DFT results

Within DFT (r2SCAN), an O atom (bonded to 1 In and 2 Ga at 1.83 to 2.04 Å) in a-InGaZnO4 (low density, 4.75 g/cc) (defect-free, quenched sample 6) (remark: such values missed their lab check; a learned potential made the glass) is found to have an electric quadrupole coupling constant C_Q of the O-17 nucleus of 5.55 MHz and an asymmetry ηQ of the quadrupole coupling tensor of 0.52. Within scalar-relativistic PBE0, a single gas-phase pair of neutral Na and Os atoms (lowest electronic state found, head-on collision, by centre-of-mass energy) (remark: not checked against measurements; lacks spin-orbit coupling, which matters here) is found to have an internuclear separation at closest approach for E = 1 eV of 1.967 angstrom, an internuclear separation at closest approach for E = 3 eV of 1.802 angstrom, an internuclear separation at closest approach for E = 10 eV of 1.531 angstrom, an internuclear separation at closest approach for E = 30 eV of 1.266 angstrom and an internuclear separation at closest approach for E = 100 eV of 0.993 angstrom. Within ωB97M-V//ωB97X-D3(BJ), gaseous Ir(OMe) (name: methoxoiridium) (remark: a ground state's spin is unsure) is found to have an Ir-centred 5d character of the orbital holding the additional electron in the structurally relaxed anion of 91 %, an Ir-centred 6s character of the orbital holding the additional electron in the structurally relaxed anion of 7 % and a √⟨r²⟩ of the excess-electron orbital at the anion's equilibrium structure of 1.2 angstrom. The band of the twist of SiH2 bonded to C and Cl (one mode per cell) at the reacting site after the step SiH2Cl2(g) → SiH2Cl* + Cl* (at the two atoms of one dimer (bare Si and bare C)) on otherwise H-covered Si(001)-2×1 (2.4 nm² cell) was studied in DFT-PBEsol (remark: the product may have lower forms), where its ω_harm equals 716 cm-1. Within transition-state theory on r²SCAN+rVV10, the reaction [C2H3O2]* + Mo(cht)(CO)3 → [C2H3O2]Mo(cht)(CO)2* + CO (Mo(cht)(CO)3 = tricarbonyl(cycloheptatriene)molybdenum) at a full inhibitor layer of acetic acid (bound by AcOH + OH* → C2H3O2* + H2O; 3.4 per nm²) on amorphous SiO2 with 4.1 OH/nm² (1.45 nm² cell, gas at 10 Pa) (remark: not checked against measurements; an unconfirmed saddle; one patch of a glass that a learned potential made; the slab has a lower form; with estimated vibrations) is found to have a log10 of the net rate per site in s⁻¹ at 150 °C, for this reaction in the absence of competing ones of -11.1, a log10 of the net rate per site in s⁻¹ at 250 °C, for this reaction in the absence of competing ones of -9.2 and a log10 of the net rate per site in s⁻¹ at 350 °C, for this reaction in the absence of competing ones of -7.8. Within r²SCAN+rVV10//rev-vdW-DF2, the elementary step W(CH3)F5* + H* → WF5* + CH4* on W(110) (remark: this method puts whole depositions too far uphill) is found to have a reaction energy for separately adsorbed reactants and products of -0.56 eV. An O atom (bonded to 2 Ga and 1 Zn; 3.85 Å from the defect) at an O vacancy holding one H (charge -1; as H on metal; the missing O was bonded to 2 In and 2 Zn; nearest metals In at 1.7 Å, Zn at 1.9 Å, Zn at 2.0 Å, Zn at 2.6 Å and Zn at 3.3 Å) in a-In–Ga–Zn–O with cation ratio In:Ga:Zn = 1:1:2 was studied in LAK on r²SCAN geometries (remark: such values missed their lab check; a learned potential made the glass; it may ionize in a larger cell; metals trap two of the electrons, and in HSE06 such forms are almost never as stable as charge +1; includes a lasting rearrangement of the glass), where its electric quadrupole coupling constant C_Q of the O-17 nucleus equals -4.08 MHz. The reaction C2H2(g) → C2H2* (addition to dangling bonds; one C atom bonds to each site) at the two atoms of one dimer (bare Ge and bare Ge) on Cl-terminated Si(001)-(2×1) except at the reaction site (2.36 nm² cell) was studied in HSE06-D3(BJ)//r²SCAN+rVV10 (remark: r2SCAN+rVV10 missed its lab check on barriers), where its energy barrier measured from the adsorbed state equals 0.27 eV, its energy of the transition state above the separated reactants equals -0.53 eV and its reverse reaction barrier equals 1.81 eV. the gas-phase dissociative ionization e⁻ + SiH3(iPr-amd) → SiH2(iPr-amd) + H⁺ + 2 e⁻ (iPr-amd: N,N'-diisopropylacetamidinato) was studied in B2GP-PLYP-D3(BJ)//ωB97X-D3(BJ) (remark: not checked against measurements), where its thermochemical threshold at 0 K equals 17.25 eV. Within r²SCAN ΔSCF on r²SCAN+rVV10 geometries, a Cl atom (in Cl3Hf; bonded to Hf) of the adsorbed product of the step HfCl4 → HfCl3* + Cl* on bare β-Ga2O3(010) (coverage 0.73 per nm²) (remark: not checked against measurements; the surface is metastable, as it has a lower form; the product may have lower forms) is found to have a Cl 2p3/2 CLS vs. Hf-bonded Cl in gas-phase HfCl4 of -0.91 eV, a Cl 2p3/2 XPS shift due to initial-state effects, relative to Hf-bound Cl in HfCl4 vapor of 0.01 eV and a final-state relaxation contribution to the Cl 2p3/2 chemical shift from chlorine bonded to hafnium in the free HfCl4 molecule of -0.92 eV. the MoO(CH2CHCHCH2)* fragmentation step giving MoO* + CH2CHCHCH2* on an Mo(110) slab was studied in RPBE//rev-vdW-DF2 (remark: this method puts whole depositions too far uphill; close to its periodic image, so may depend on the cell's size), where its reaction energy for separately adsorbed reactants and products equals 0.40 eV. Within r²SCAN+rVV10//rev-vdW-DF2, the reaction SiH3I* → SiH3* + I* on Cu(111) (remark: the same calculation in rev-vdW-DF2 missed its lab check) is found to have an ETS − EIS, with the adsorbed reactant as initial state of 0.04 eV and a saddle-point energy with respect to the gaseous reactant of -1.07 eV. Within rev-vdW-DF2, the elementary step BH3* + F* → BH2* + HF* on Ru(0001) (remark: not checked against measurements) is found to have a reaction energy for separately adsorbed reactants and products of 0.87 eV. O migration by the interstitial mechanism in zinc-blende GaSb in F-43m (path: the lowest for long-range travel, charge 0) was studied in DFT-PBEsol (remark: not checked against measurements), where its diffusion barrier equals 1.01 eV, its ΔVm (> 0 if the migration barrier rises under compression) equals 1.1 Å³, its lowest slope of migration energy vs. tensile biaxial strain in the (001) plane among hop orientations equals -17 meV/%, its highest slope of migration energy vs. tensile biaxial strain in the (001) plane among hop orientations equals 24 meV/%, its min. dE_m/dε over orientations (uniaxial stress ∥ [110], tensile ε > 0) equals -8 meV/% and its max. dE_m/dε over orientations (uniaxial stress ∥ [110], tensile ε > 0) equals 24 meV/%. Within DFT (r2SCAN), a Ga atom (bonded to 4 O; 2.77 Å from the defect) at interstitial H (charge +1; as a hydroxyl; nearest metals Ga at 2.5 Å, Ga at 2.5 Å, Ga at 2.7 Å, Ga at 2.8 Å and Ga at 3.1 Å) in indium gallium oxide (amorphous, 1 In per 5 Ga) (remark: such values missed their lab check; a learned potential made the glass) is found to have a C_Q(⁷¹Ga) of -14.4 MHz and an asymmetry ηQ of the quadrupole coupling tensor of 0.33. Within ωB97M(2)//PBE0-D3(BJ), the gas-phase reaction AsH2(NiPr2) → AsH3 + iPrN=CMe2 (remark: not checked against measurements) is found to have a ΔH_rxn at 298 K of 30.2 kJ mol⁻¹.